We ran DFT-r2SCAN on Ba2CaNSb in P4/mmm (remark: doubtful: it includes the strain energy of another functional's geometry) and found that its mixing energy relative to Ca3NSb and Ba3NSb in the Pm-3m structure is 67.81 meV/atom.